Simulation summary

Ca2LuReO6 (P2_1/c) / DFT (r2SCAN) / magnitude of the Lu quadrupole coupling constant: 899 MHz / highest ν_NQR(Lu): 184 MHz / V_zz at the Re nucleus: -20.3 ×10²¹ V/m² / rhenium electric field gradient (EFG) asymmetry parameter: 0.18 / magnitude of the Re quadrupole coupling constant: 954 MHz / highest ν_NQR(Re): 284 MHz
CrSbPoO6 (P-31c) / r²SCAN+U / average Bader charge of Cr: 1.89 e / average Bader charge of Sb: 3.06 e / average Bader charge of Po: 2.56 e / average Bader charge of O: -1.25 e